Calculated properties

compound & space group & theory & result \\
\hline
RuBeGe & No. 129 & r²SCAN & mass per unit volume 7.99 g/cm^3; N(E$_F$) 0.09 per eV per atom \\
IrTeSe & No. 156 & optB86b-vdW & mass per unit volume 9.98 g/cm^3; energy above the convex hull of competing phases 71 meV/atom; N(E$_F$) 0.69 per eV per atom \\
Sc$_2$(SeO$_3$)$_3$·3H$_2$O & No. 161 & r²SCAN & mass per unit volume 3.11 g/cm^3; energy above the convex hull of competing phases -2 meV/atom; cohesive energy E$_c$ 4.36 eV/atom \\
In$_5$Sb$_4$Te & No. 82 & r2SCAN+rVV10 & mass per unit volume 5.45 g/cm^3; energy above the convex hull of competing phases 79 meV/atom; cohesive energy E$_c$ 2.84 eV/atom; N(E$_F$) 0.27 per eV per atom \\